NbTaO5 [Pmm2], (100) biaxial strain, ε = +1% / HSE06@PBE / calculated band gap: 4.03 eV
AlYN2 [Pm] / PBEsol / mean distance from the Y site to its 6 nearest neighbours: 2.361 Å
orthorhombic CuTe / r2SCAN+D3(BJ) / calculated band gap: 0.00 eV
purple gold (Al2Au), under an applied pressure of 12 GPa / rev-vdW-DF2 / density of states within about 0.2 eV of the Fermi level: 0.292 states/eV per atom / mean Fermi velocity: 10.91 10⁵ m/s
B2 RuSi / optB88-vdW (remark: without LO-TO splitting) / highest zone-center phonon: 194 cm-1
Sn2CdMgO6 [R3] / HSE06@PBE / calculated smallest direct gap: 3.231 eV
Nb8CN7 [C2/m], +1% uniaxial strain along [100] / LAK / calculated band gap: 0.00 eV
ilmenite SnMgO3 / HSE06 / calculated band gap: 4.46 eV [lab value: SnMgO3 (phase not stated): optical gap = 3.38 eV (film, direct allowed, spray-deposited from 1:1 Mg:Sn solution, annealed at 500 C, Tauc plot)]
AlIn2P3 [I-4m2] / PBEsol / lattice constant a: 4.053 Å / lattice constant c: 17.20 Å / density: 4.108 g/cm³ / mean distance to the nearest neighbour: 2.459 Å
TiZrBa2O6 [Fm-3m] / MACE-MPA-0 (machine-learned potential) / longitudinal speed of sound in a polycrystal: 6.768 km/s / transverse speed of sound in a polycrystal: 3.863 km/s / elastic Debye temperature: 527.6 K
Co2Cu2Ag [R3m], in the AgCu2Al2 lattice / PBE / magnetic moment: 0.69 μB/atom
AlLaO3 [Imma], (001) biaxial strain, ε = -1% / PBEsol / lattice constant a: 5.291 Å / lattice constant b: 7.472 Å / lattice constant c: 5.399 Å / density: 6.654 g/cm³ / mean distance to the nearest neighbour: 2.005 Å / shortest distance from La to its first shell of neighbours: 2.461 Å [lab value: unstrained AlLaO3 (pseudocubic perovskite, R-3c): density = 6.51 g/cm³ (single crystal, 298 K)]